First-principles data

Crystal & System & Theory & Remark & E$_{seg}$ at the most stable site (reference: most stable site in bulk Cu, negative = bound) [eV] \\
\hline
Ta at the Σ9 (114)[1-10] symmetric tilt grain boundary in fcc Cu & 0.92 solute atoms per nm² & RPBE & the same calculation in r2SCAN missed its lab check; a lower structure may exist & -0.45 \\